Formula, Space group, System, Theory, Density of states within about 0.4 eV of the Fermi level [states/eV per atom]
Zr₃AlC₂ MAX phase, "P6₃/mmc, No. 194", "tin atom occupying an aluminum lattice site, 1 in 6", HSE06 hybrid DFT, 0.213
CsK3Ag4F12, P422, -, DFT-LDA, 0.270
hexagonal Nb₃V₂N₅, "P6̄m2, No. 187", "neutral nitrogen vacancy (next to 3 Nb and 3 V), 40-atom cell", r2SCAN meta-GGA, 0.277
Hf3AuCu2Zn3, P31m, "neutral Zn vacancy, 27-atom cell", DFT-LDA, 0.696
beta-Nb₂C, "P3̄1m, No. 162", "tungsten atom occupying a niobium lattice site, 1 in 18", r2SCAN meta-GGA, 0.403
orthorhombic YPt₅Pd₂, "Pbam, No. 55", "copper atom occupying a palladium lattice site, 1 in 8", DFT (PBEsol), 0.983
hexagonal Pt₂Si₃, "P6₃/mmc, No. 194", "sodium atom occupying a silicon lattice site (6-fold site), 1 in 18", r2SCAN meta-GGA, 0.283
rhombohedral Zn₃Ga₅, "R3̄m, No. 166", "neutral gallium vacancy (next to 2 Ga and 4 Zn), 32-atom cell", HISS, 0.299
Sc3NbPd12, P4/mmm, "neutral Sc vacancy (site 1 of 2), 32-atom cell", r2SCAN meta-GGA, 0.566
tetragonal Ti₂Ag, "I4/mmm, No. 139", "rhenium atom occupying a titanium lattice site, 1 in 18", r2SCAN meta-GGA, 0.836
Ni3Ag3Sn2, Pmm2, "neutral Ni vacancy (site 1 of 2), 32-atom cell", DFT-LDA, 0.603
Sc4InSe6, P21/m, -, r2SCAN+rVV10, 0.301